compound	space group	case	theory	remark	result
amorphous Ga-Zn-O with Ga:Zn = 1:5	-	O atom (bonded to 4 Zn at 1.98 to 2.01 Å), defect-free, quenched sample 6	LAK on r2SCAN geometries	such values missed their lab check; a learned potential made the glass	¹⁷O C_Q -1.61 MHz
the reaction (CH3)2NNH2* → N(CH3)2* + NH2* on Mo(110) precovered with 8.0 Cl per nm²	-	1.12 nm² cell	harmonic transition-state theory on optB88-vdW//rev-vdW-DF2	the same calculation in rev-vdW-DF2 missed its lab check on clean surfaces' barriers; the barrier may be too high, as the path starts above the reactants' lowest state; the layer rearranges into a higher form than its reference, and a lower one may exist; may be too fast, as any rise to the separated fragments isn't counted	log10 of the reactive sticking coefficient at 300 °C, neglecting site blocking by the layer -8.2
In on Ir's site in amorphous Ir45Ta55	-	mean over sites	RPBE on r2SCAN geometries	not checked against measurements; a learned potential made the glass; some hops end in hardly any well; only 2 sites gave a value; sites were chosen for an easy hop of the host's atom	hopping barrier to a neighbouring vacant Ir site 0.36 eV
elementary step SiH3Cl(ads) → SiH2Cl(ads) + H(ads) on CsCl-structured RuSi(110) terminated by both Ru and Si, at CO precoverage of 6.2 nm⁻²	-	0.97 nm² cell	harmonic transition-state theory on r2SCAN+rVV10//rev-vdW-DF2	the same calculation in rev-vdW-DF2 missed its lab check on clean surfaces' barriers	common logarithm of the rate constant of the back reaction in s⁻¹ per site, at 300 °C and unit coverages 3.5; log10 of the reactive sticking coefficient at 300 °C, neglecting site blocking by the layer 0.0
amorphous HfO2 surface at a coverage of 6.7 F atoms per nm²	-	Si atom (bonded to 4 Cl) of intact adsorbed SiCl4, coverage 0.84 per nm²	r2SCAN+rVV10	one small patch, and a learned potential made the glass; the surface is metastable, as it has a lower form; at best metastable, as a reacted form is lower	distance from Si to its nearest bonded Cl neighbour 2.00 angstrom; longest Si-Cl bond distance 2.06 angstrom; height above the topmost non-hydrogen atom of the adsorbate-free surface 0.1 angstrom
rutile magnesium fluoride	-	Pb substitutional on Mg, in the growth that favours it most, with chemical potentials relative to the elements of 0 eV for Pb and -3.82 eV for Mg	r2SCAN with HSE06 band edges	an unsure finite-size correction; not checked against measurements	E_f(q = +2, E_F = E_VBM) -3.23 eV
hydroxylated α-cristobalite SiO2(101) (single silanols, 4.9 OH/nm²)	-	N atom (in C7H14HfN3; bonded to 2 C and Hf; accepting an H bond from O) of the adsorbed product of the step O-Hf(C5H5)(NMe2)2* + N2H4 → O-Hf(C5H5)(NMe2)(NHNH2)* + HNMe2 (earlier: HfCp(NMe2)3 binds at O-H and loses NMe2 as HNMe2), coverage 0.61 per nm²	r2SCAN on r2SCAN+rVV10 geometries	the product may have lower forms	atoms-in-molecules (AIM) charge on N in the ground state -1.29 e; final-state partial charge on N from Bader analysis, including the charge of the core hole -1.21 e; change in adsorbate Bader electron population from the ground state to the core-hole state (overestimates electron transfer) 0.13
copper dialuminide	I4/mcm	free-standing (101) nanofilm (thickness 0.75 nm), 12 atomic layers, both faces Al-terminated and cut 0.34 Å above the next Cu layer, with 4.3 N atoms/nm² adsorbed in an ordered layer on the top face, 300 K, current along [010]	r²SCAN	not checked against measurements; partly reconstructed from the ideal cut	ballistic conductance per width G/W at -0.2 eV relative to the Fermi level 4.50 G₀/nm; ballistic conductance per width G/W at -0.1 eV relative to the Fermi level 4.38 G₀/nm; ballistic conductance per width G/W at +0.1 eV relative to the Fermi level 4.41 G₀/nm; ballistic conductance per width G/W at +0.2 eV relative to the Fermi level 4.77 G₀/nm
bare WC(0001), ending in W	-	ordered monolayer of the amine C10H6F17N (R-NH2 → RNH2*, R = 1H,1H,2H,2H-perfluorodecyl), 3.42 molecules per nm², 1 per cell	r2SCAN+rVV10 on rev-vdW-DF2 geometries	this kind of calculation missed its lab check; such changes were mostly too negative	work-function modification Δϕ due to the coating -1.45 eV
solid Ni(C12H15N2Si)2 (C12H15N2Si has SMILES C[Si](C)(C)[N-]c1cccc2cccnc12)	-	molecular crystal, space group C2/c, 4 formula units per primitive cell	rev-vdW-DF2	this method missed its lab check on differences between like compounds; this functional's sublimation energies depend on the pseudopotentials	static-lattice sublimation energy 157.8 kJ mol⁻¹; sublimation enthalpy at 298 K from the static energy with a −2RT correction 152.8 kJ mol⁻¹; rigid-molecule static sublimation energy (in-crystal molecular geometry) 165.9 kJ mol⁻¹; single-molecule energy change on optimisation in vacuo from the solid-state geometry -8.1 kJ mol⁻¹
reaction intermediate of IrCl(CO)3(g) + SiHCl3(g) → Ir(SiCl3)(CO)3(g) + HCl(g)	-	singlet, whose only reacting bonds are the old Ir-Cl and the new Ir-Si	ωB97M-V//ωB97X-D3(BJ)	not checked against measurements	enthalpy change from the free reactants at 298 K -85.9 kJ mol⁻¹
clean monoclinic WO3(001)	-	ordered monolayer of the carboxylic acid C12H22O2 (R-COOH → RCOO* + H*, R = undec-10-enyl, H* on a surface anion), 3.69 molecules per nm², 2 per cell	BEEF-vdW on rev-vdW-DF2 geometries	not checked against measurements; protons moved, so the layer isn't quite the equation's product	per-molecule reaction energy ΔE_r (from the uncoated surface and gaseous reactant, ΔE_r < 0 favorable) -1.53 eV
3C-silicon carbide	-	Au substitutional on Si, 3C polytype, charge -1, spin 1, about C3v symmetry, nucleus: C with 4 Si at 1.87 to 1.90 Å, 4.78 Å from the atom with the most spin, mean of 6 alike	r2SCAN on HSE06 geometries	the ground state is unsure; in a test radical the isotropic part was over 25% off the all-electron value	carbon-13 contact hyperfine coupling 10.3 MHz; dipolar ¹³C hyperfine coupling constant T (A∥ = a_iso + 2T) 1.86 MHz
monoclinic (P21/c) HfO2 with La on 12.5% of the cation sites and compensating vacancies on 3.12% of the O sites, with the dopants filling adjacent cation planes in turn, normal to the polar phase's c axis	-	stress-free, Hf28La4O62 cell	r2SCAN+rVV10	not checked against measurements	minimum pseudocubic lattice parameter 5.147 angstrom; pseudocubic lattice parameter b_pc, with a_pc ≤ b_pc ≤ c_pc 5.231 angstrom; longest pseudocubic axis 5.322 angstrom
gaseous Ru(PF3)2	-	name: bis(trifluorophosphine)ruthenium	binary-encounter-Bethe (BEB) theory on G0W0 levels//ωB97X-D3(BJ)	not checked against measurements; a ground state's spin is unsure	total ionization cross section at an incident electron energy of 8 eV 0.0286 Å²; total ionization cross section at an incident electron energy of 10 eV 0.442 Å²; total ionization cross section at an incident electron energy of 12 eV 1.33 Å²; total ionization cross section at an incident electron energy of 15 eV 2.68 Å²; total ionization cross section at an incident electron energy of 20 eV 5.61 Å²; total ionization cross section at an incident electron energy of 30 eV 11.0 Å²
indium phosphide	-	defect pair of a P-site vacancy and a S substitutional on P, charge +1, spin 1/2, about C1 symmetry, nucleus: In with 3 P at 2.56 to 2.62 Å and 1 In at 3.23 Å, 4.08 Å from the atom with the most spin	DD-PBE0 on HSE06 geometries	this charge is never the stable one	∫(ρ↑ − ρ↓) dV over the atom's Voronoi cell 0.123 electrons
hydroxylated α-Al2O3(0001), with 15.3 bridging OH per nm²	-	reaction Cr(CO)6 → Cr(CO)5* + CO (neutral ligand's displacement), 1.37 nm² cell	HSE06-D3(BJ)//r2SCAN+rVV10	not checked against measurements; the saddle may be that of another motion	activation energy with respect to the adsorbed reactant 1.56 eV; relative energy of the transition state (zero = separated reactants) 1.02 eV; activation energy of the reverse reaction starting from the adsorbed products 0.83 eV; overall reaction barrier, maximum energy rise from any state to a subsequent state, including product desorption 1.56 eV
amorphous mixed oxide of indium, gallium and zinc in the atomic proportions 1:4:1	-	Ga atom (bonded to 5 O at 1.86 to 2.02 Å), defect-free, quenched sample 7	r2SCAN with semicore states	such values missed their lab check; a learned potential made the glass	⁷¹Ga quadrupole coupling C_Q (eQV_zz/h) 12.1 MHz
reaction Hf(CH3O)(MeCp)2(NH3)* → Hf(CH3OH)(MeCp)2(NH2)* on Hf/N-terminated HfN(100)	-	-	r2SCAN+rVV10//rev-vdW-DF2	this method puts whole depositions too far uphill	surface reaction energy ΔE, each adsorbate in its own cell 0.49 eV
the reaction N2H4* → NH2NH* + H* on Ir(111) precovered with 3.1 acac per nm²	-	1.61 nm² cell, acac: acetylacetonate	r2SCAN+rVV10//rev-vdW-DF2	the same calculation in rev-vdW-DF2 missed its lab check on clean surfaces' barriers; the layer rearranges into a higher form than its reference, and a lower one may exist; the layer has a lower arrangement that the search missed; the barrier may be too high, as the path starts above the reactants' lowest state; the search may have missed a lower arrangement of the layer	E_TS − E_IS, with the adsorbed reactant as initial state 0.96 eV
antipolar o-ZrO2 (Pbca) with 6.25% Ga cation substitution compensated by 1.56% vacancies on the O sublattice	-	clamped to the polar phase's (001) plane at +3% biaxial strain, in its own lowest orientation, one quasi-random Zr30Ga2O63 cell	r²SCAN	not checked against measurements	minimum pseudocubic lattice parameter 4.913 angstrom; pseudocubic lattice parameter b_pc, with a_pc ≤ b_pc ≤ c_pc 5.214 angstrom; longest pseudocubic axis 5.439 angstrom
boron nitride	P63/mmc	layered hexagonal structure, in shear on (10-10) along [-12-10], other stresses relaxed	optB88-vdW	the same calculation in r2SCAN+rVV10 missed its lab check; in r2SCAN+rVV10 an instability sets in before the peak	ideal shear strength (ISS) taken as the first peak in true stress 89.2 GPa
N2 adsorbed on the Rh(111) surface with 1.9 preadsorbed acetylacetonate ligands per nm²	-	1.57 nm² cell, acac: acetylacetonate	RPBE//rev-vdW-DF2	the same calculation in rev-vdW-DF2 missed its lab check on clean surfaces; the clean surface's cell may differ in width	change in adsorption energy relative to the clean surface (positive = weaker binding) 0.11 eV
bilayer of MoSiGeN4 (N-Si-N-Mo-N-Ge-N from the bottom) on MoSi2N4 sliding from AbBcBbA BcCaCcB to AbBcBbA CaAbAaC stacking	-	sites lettered from the bottom, anions in capitals, strained to a common lattice	rev-vdW-DF2	not checked against measurements; this method probably binds layers somewhat too strongly	interlayer binding energy (in AbBcBbA BcCaCcB stacking) 22.87 meV/Å²; sliding barrier (out of AbBcBbA BcCaCcB stacking) 12.20 meV per unit cell; sliding barrier per area (out of AbBcBbA BcCaCcB stacking) 1.643 meV/Å²; sliding barrier (out of AbBcBbA CaAbAaC stacking) 12.17 meV per unit cell